Computed values

Calculations on an F atom (in F5W; bonded to W, and to Al of the surface; F-W 2.00 Å, F-surface Al 1.99 Å) of reacted WF6 (split into F5W (on Al and O) and F (on Al)) on bare a-Al<sub>2</sub>O<sub>3</sub> surface (at a coverage of 0.90/nm²) with PBEsol ΔSCF on r²SCAN+rVV10 geometries (remark: its lab check passed, but had no case like this; one small patch, and a learned potential made the glass; other products may be lower; less sure, as electrons probably drifted into a level that the hole pulls down) yield a binding energy E<sub>b</sub> of the fluorine 1s level with respect to the vacuum level of the surface without adsorbates (calibrated to one measured line) of 691.54 eV.

With PBEsol on HSE06 geometries, we obtain for Cu on Zn's site next to Li on Zn's site in wurtzite ZnO (P63mc) (charge -1, spin 1/2, about Cs symmetry, nucleus: Zn with 4 O at 1.94 to 1.99 Å, 3.13 Å from the atom with the most spin, mean of 2 alike) a quadrupole coupling constant of ⁶⁷Zn of -7.11 MHz and a local spin population from Voronoi analysis of 0.005 electrons.

Calculations on a Ga vacancy adjacent to F on the O site in beta-gallium oxide (CN(Ga site) = 4 O at 1.84 Å on average, CN(O site) = 3 Ga at 1.91 Å on average, total moment 3 μ_B in the +1 charge state and 2 μ_B in the 0 charge state, using the metastable structure of the 0 charge state) with hybrid DFT (HSE06) (remark: the spin is unsure; such values missed their lab check) yield an emission linewidth at 0 K for electron capture by the +1 charge state of 0.55 eV.

Calculations on P on Ge's site near the interface of GeO2 on Ge(001) (3.6 Å into the Ge from interface 1) with hybrid DFT (HSE06) (remark: one site in one model; a metastable level; this method missed its lab check) yield a trap energy E<sub>T</sub> − E<sub>V</sub> for the +1/0 transition, referenced to the Ge valence band of 0.61 eV and a trap energy E<sub>T</sub> − E<sub>V</sub> for the 0/-1 transition, referenced to the Ge valence band of 0.47 eV.

Calculations on the aqueous conversion of [VO(C4H4O6)(OH)(H2O)2] (octahedral, singlet, ligand bound by 1 alcohol O and 1 carboxyl O, protonated at alcohol O and carboxyl O) to [VO(C4H5O6)(OH)2] (tetrahedral, singlet, ligand bound by 1 alcohol O, protonated at alcohol O and carboxyl O ×2) (balanced by liquid water; ligand, in any protonation state: L-tartrate) with ωB97M-V/SMD//B3LYP-D4 with 12 explicit outer waters and a learned potential's vibrations (remark: not checked against measurements; unsure by about 10 kJ/mol) yield a change in standard Gibbs free energy at 25 °C of 10.0 kJ mol⁻¹.

Calculations on the etch step (*O)3SiF + PF5(g) → (*O)2SiF2 + *OPF4 (PF5 breaking the Si-O back bond) on SiO<sub>2</sub> (amorphous, OH surface density 4.1/nm²) (Si site, starting coordination 1 F (1.58 Å) + 3 O (1.60, 1.61, 1.63 Å), rupture of the 1.60 Å bond, lateral cell area 1.45 nm²) with rev-vdW-DF2//r²SCAN+rVV10 (remark: not checked against measurements; one patch of a glass that a learned potential made; one site of one small amorphous model; the reference surface relaxed to a lower form; the surface is metastable, as it has a lower form) yield an energy of adsorption before reaction (negative = favourable) of -0.37 eV, a ΔE (separated reactants → product) of 0.16 eV and a reaction energy at the most favourable site found (product relative to separated reactants) of -1.43 eV.

With DFT (r2SCAN), we obtain for an O atom (bonded to 3 In and 1 Zn; 3.60 Å from the defect) at an O vacancy holding one H (charge +1; as H on metal; the missing O was bonded to 3 In; nearest metals In at 1.7 Å, In at 2.0 Å, In at 3.3 Å, Zn at 3.5 Å and In at 3.6 Å) in a-InZnO (In:Zn = 2:1) (remark: not checked against measurements; a learned potential made the glass; includes a lasting rearrangement of the glass; without the cell's charged background, about 0.2 eV higher per unit of positive charge; with the core hole its sign may differ) an O 1s XPS binding energy shift (initial-state approximation) referenced to the mean of all O sites in the defect-free film of -0.25 eV and an O 1s BE shift (initial state only, same atom, defective minus pristine) of -0.22 eV.

Calculations on a single Pb atom adsorbed on clean InP(110) with transition-state theory on rev-vdW-DF2 with r²SCAN+rVV10's prefactor (remark: the same calculation in r2SCAN+rVV10 missed its lab check on barriers) yield an adatom hop rate per path along the easy diffusion direction at 25 °C of 160000 s⁻¹, an adatom hop rate per path along the easy diffusion direction at 100 °C of 4e+06 s⁻¹, an adatom hop rate per path along the easy diffusion direction at 250 °C of 1.6e+08 s⁻¹ and an adatom hop rate per path along the easy diffusion direction at 400 °C of 1.2e+09 s⁻¹.

Calculations on an O atom (bonded to 4 Zn; 3.19 Å from the defect) at an O vacancy (charge +2; the missing O was bonded to 1 In and 3 Zn; nearest metals Zn at 2.2 Å, Zn at 2.4 Å, Zn at 2.4 Å, In at 2.6 Å and Zn at 3.1 Å) in a-InZnO (In:Zn = 1:3) with HSE06 on r²SCAN geometries (remark: such values missed their lab check; a learned potential made the glass) yield a C_Q (e²qQ/h) of ¹⁷O of 3.09 MHz.

Calculations on C on Si's site with added H near the interface of nitrided SiO2 on 4H-SiC(11-20) (interface 1, 0.9 Å inside the 4H-SiC) with DFT (r2SCAN) (remark: one site in one model; the passivant doesn't stay bonded at the defect; this method missed its lab check) yield a N–H interatomic distance, q = +1 of 1.015 Å, a harmonic N-H bond-stretching frequency, q = +1 of 3515 cm⁻¹, an anharmonic N-H stretch LVM frequency, charge state +1 of 3369 cm⁻¹, a harmonic ν(N-D) at q = +1 of 2569 cm⁻¹ and an anharmonically corrected N-D stretch wavenumber for charge state +1 of 2490 cm⁻¹.

With DD-RSH-CAM, we obtain for Al at an interstitial site in galena (lead sulfide) (remark: a further charge may be stable; a lower state may be missing; this method missed its lab check) a highest stable defect charge state of 3 e and a lower limit of the stable charge states of 0.00 e.

With DFT (r2SCAN), we obtain for Ir<sub>i</sub> migration in hafnium diboride (P6/mmm) a Bader charge on Ir at the saddle point of -1.01 e, a magnetic moment of Ir at the transition state of 0 Bohr magnetons, a V<sub>rel</sub> (saddle point) of 28.5 Å3, a nearest iridium-boron distance at the transition state of 2.06 Å and a nearest iridium-hafnium distance at the transition state of 2.16 Å.

Calculations on subsurface interstitial F under the Mo(111) surface (the most weakly bound atom of an adsorbed layer of 5.8 F atoms/nm² (3 per cell), with the others left on the surface, most stable site 2.15 to 4.3 Å deep) with rev-vdW-DF2 yield a F local vibrational mode (LVM) frequency, lowest of three, host frozen of 345 cm⁻¹, a middle of the three vibrational frequencies of F (host atoms fixed) of 513 cm⁻¹ and a highest of the three vibrational frequencies of F (host atoms fixed) of 538 cm⁻¹.

With hybrid DFT (HSE06), we obtain for a vacancy of B beside O on N's site in free-standing monolayer h-BN (remark: not checked against measurements) a formation energy when neutral (from O2 gas, α-B and N2 gas) of 5.64 eV.

With LAK on r²SCAN geometries, we obtain for an O atom (bonded to 1 In and 2 Ga; 3.64 Å from the defect) at an O vacancy holding two H (charge +2; as one H on metal and a hydroxyl; the missing O was bonded to 3 Ga; nearest metals Ga at 1.8 Å, Ga at 2.1 Å, Ga at 2.1 Å, Ga at 3.1 Å and Ga at 3.6 Å) in a-InGaO (In:Ga = 1:5) (remark: such values missed their lab check; a learned potential made the glass) a C_Q (e²qQ/h) of ¹⁷O of 5.42 MHz.

With r²SCAN molecular dynamics, we obtain for the recoil ejection of SiI from the surface of H-passivated Si(100)-2×1 (one H on every dimer atom) after H-to-I exchange at an areal density of 6.8 nm⁻² (kick along the outward normal to the group SiI as a whole, which has 3 Si-Si bonds to the surface and whose Si lies 2.45 Å below the highest atom, 1.18 nm² cell at 0 K, one trajectory after a recoil of 27.43 eV, the departing fragment being the kicked atoms with any ligands that hung on them, less any that have broken away) a m<sub>sph</sub> of the departing fragment at t = 9.01 fs of 0.00 Bohr magnetons, a m<sub>sph</sub> of the departing fragment at t = 18.32 fs of 0.00 Bohr magnetons, a m<sub>sph</sub> of the departing fragment at t = 27.76 fs of 0.26 Bohr magnetons, a m<sub>sph</sub> of the departing fragment at t = 37.35 fs of 0.21 Bohr magnetons, a m<sub>sph</sub> of the departing fragment at t = 47.11 fs of 0.14 Bohr magnetons and a m<sub>sph</sub> of the departing fragment at t = 57.09 fs of 0.12 Bohr magnetons.